Calculated properties

According to DFT-PBEsol, β-Si3N4 (P63/m) (at 5 GPa) has a relative volume variation of -1.967 %.

At the DFT-PBE level, Fe₄Ni (R-3m, rhombohedral) (pressure: 4.5 GPa) shows a relative volume variation of -8.793 %.

According to DFT-PBEsol, AgNiAsCl (R3m, rhombohedral) (pressure: 5 GPa) has a relative volume variation of -6.117 %.

According to DFT-PBEsol, AlMoN₂ (P-3m1, trigonal) (pressure: 6 GPa) has a relative volume variation of -1.842 %.

At the DFT-PBEsol level, Co₆TiSiGe₅ (P6mm, hexagonal) (pressure: 10 GPa) shows a relative volume variation of -4.427 %.

According to DFT-PBE, MgZn₅O₆ (R3, rhombohedral) (pressure: 2 GPa) has a relative volume variation of -1.502 %.

According to DFT-r2SCAN, ordered PbHf₀.₅Ti₀.₅O₃ (P4/mmm, tetragonal) (pressure: 6 GPa) has a relative volume variation of -3.025 %.

At the DFT-PBEsol level, CdZn₂SSe₂ (P3m1, trigonal) (pressure: 1.5 GPa) shows a relative volume variation of -2.206 %.

According to DFT-r2SCAN, Li₂Mn₃GaO₈ (R-3m, rhombohedral) (pressure: 16 GPa) has a relative volume variation of -8.288 %.

At the DFT-PBE level, ordered Na₀.₅Li₀.₅Cl₀.₅I₀.₅ (R3m, rhombohedral) (pressure: 0.5 GPa) shows a relative volume variation of -2.296 %.

According to DFT-r2SCAN, osmium (Os) (P6₃/mmc, hexagonal) (pressure: 2.5 GPa) has a relative volume variation of -0.565 %.

At the DFT (LDA) level, CoSb₆Te₂ (P-62m, hexagonal) (pressure: 3 GPa) shows a relative volume variation of -4.748 %.

According to DFT-r2SCAN, AgCu2Sn (R3m) (at 4 GPa) has a relative volume variation of -3.314 %.

According to DFT-PBE, high-temperature hexagonal cesium copper trichloride (pressure: 1 GPa) has a relative volume variation of -5.765 %.

At the DFT (LDA) level, AuMnC₂O₆ (R-3, rhombohedral) (pressure: 5 GPa) shows a relative volume variation of -4.483 %.

According to DFT-PBEsol, Nb4P2O (P-6m2) (at 2 GPa) has a relative volume variation of -0.972 %.

According to DFT-PBEsol, La2MnAlO6 (P4/mmm) (at 5 GPa) has a relative volume variation of -2.329 %.

At the DFT-PBE level, ordered Ba₀.₅Sr₀.₅TiO₃ (P4/mmm, tetragonal) (pressure: 12 GPa) shows a relative volume variation of -6.126 %.

At the DFT-PBEsol level, beryllium (Be) (P6₃/mmc, hexagonal) (pressure: 4 GPa) shows a relative volume variation of -3.021 %.

At the DFT-PBE level, MgY₂GeS₆ (P-6m2, hexagonal) (pressure: 8 GPa) shows a relative volume variation of -10.12 %.

At the DFT-PBEsol level, gray antimony (Sb) (pressure: 1.5 GPa) shows a relative volume variation of -3.150 %.

According to DFT-PBEsol, Ni3Ag3Sn2 (P4mm) (at 4 GPa) has a relative volume variation of -2.788 %.

According to DFT-r2SCAN, B₁₃N₂ (R-3m, rhombohedral) (pressure: 4 GPa) has a relative volume variation of -1.550 %.

According to DFT-PBEsol, ordered In₀.₅Ga₀.₅Sb (P3m1, trigonal) (pressure: 3 GPa) has a relative volume variation of -5.548 %.

At the rev-vdW-DF2 level, cobalt(II) iodide (CoI₂) (P-3m1, trigonal) (pressure: 1 GPa) shows a relative volume variation of -3.510 %.

According to DFT-r2SCAN, KNbSe₃ (R3m, rhombohedral) (pressure: 4.5 GPa) has a relative volume variation of -8.198 %.

According to DFT-PBE, NaScHf2O6 (I-42m) (at 8 GPa) has a relative volume variation of -4.282 %.

According to DFT (LDA), SnSi₄C₃Ge₂ (R3m, rhombohedral) (pressure: 8 GPa) has a relative volume variation of -5.528 %.

According to DFT-PBE, CuAuO2 (R-3m) (at 4 GPa) has a relative volume variation of -2.858 %.

At the DFT-PBEsol level, ordered Hf₀.₅Ti₀.₅Sn₀.₅Si₀.₅O₄ (I-4m2, tetragonal) (pressure: 12 GPa) shows a relative volume variation of -4.941 %.

According to DFT-PBE, scandium niobate (ScNbO₄) (P-4m2, tetragonal) (pressure: 2 GPa) has a relative volume variation of -1.220 %.

At the r²SCAN+D3(BJ) level, 3R-TaS2 (R3m) (at 2 GPa) shows a relative volume variation of -3.897 %.